a t-Hf0.5Zr0.5O2 (101) slab in vacuum (P42/nmc, 6 cation layers) ((hkl) relative to a 3.6 Å × 3.6 Å × 5.2 Å cell, planes alternately Hf and Zr, adsorbate-free, 1 Ca on Hf sites with 1 V_O per 45 Å² cell, dopants one cation layer below the surface) was studied in r2SCAN+rVV10 (remark: not checked against measurements; the doped film is only metastable), where its solution energy (taking up rock-salt CaO and giving off monoclinic HfO2) equals -0.872 eV per Ca and its change on doping in the vacuum-level step (face near the dopants minus far face) equals -0.91 eV.